{"formula": "methylated amorphous SiO2 (a model of SiOCH), with 2.8 Si-CH3 and 1.4 OH per nm²", "case": "reaction O-H* + Ru(PhEt)(Et-chd) → O-Ru(PhEt)(Et-chd·H)* (Ru(PhEt)(Et-chd) = (1-ethyl-1,4-cyclohexadiene)(ethylbenzene)ruthenium) at a full inhibitor layer of acetic acid (bound by AcOH + OH* → C2H3O2* + H2O; 0.7 per nm²), 1.45 nm² cell", "xc": "rev-vdW-DF2//r²SCAN+rVV10", "remark": "not checked against measurements; one patch of a glass that a learned potential made; the slab may have a lower form", "apparent activation energy relative to the separated reactants [eV]": 1.16, "TS energy on the inhibited surface relative to that on the uninhibited surface, each at its best site [eV]": 0.62, "energy of the adsorbed products relative to the separated reactants [eV]": 0.28}